Compound; Case; Method; Remark; Quadrupole coupling C_Q of ¹⁷O [MHz]; Field-gradient asymmetry η
underdense amorphous InGaZnO4 of density 4.75 g/cm³; "O atom (bonded to 1 In, 1 Ga and 1 Zn; 2.88 Å from the defect) at interstitial H (charge -1; as H on metal; nearest metals Zn at 1.6 Å, In at 2.5 Å, Zn at 2.7 Å, Zn at 3.0 Å and In at 3.1 Å)"; r²SCAN; "such values missed their lab check; a learned potential made the glass; usually not the lowest form at this charge; includes a lasting rearrangement of the glass"; 4.13; 0.66